Simulation summary

r2SCAN ΔSCF on r2SCAN+rVV10 geometries gives a C atom (bonded to H and 2 C, and to W of the surface; one of 2 alike) of intact adsorbed (benzene)(1,3-cyclohexadiene)ruthenium on bare W(110) (coverage 0.88 per nm²) (remark: not checked against measurements; partly dissociated, with a bond stretched by over 18%) a core-level C 1s binding-energy shift (relative to C bonded to H, 2 C and Ru in gaseous Ru(C6H6)(chd), a mean over 6 such atoms, after adding the adsorbate-free surface's work function) of -1.77 eV, an initial-state part of the C 1s shift (relative to C bonded to H, 2 C and Ru in gaseous Ru(C6H6)(chd), a mean over 6 such atoms, after adding the adsorbate-free surface's work function) of 0.68 eV and a final-state (screening) part of the C 1s shift (relative to C bonded to H, 2 C and Ru in gaseous Ru(C6H6)(chd), a mean over 6 such atoms, after adding the adsorbate-free surface's work function) of -2.45 eV.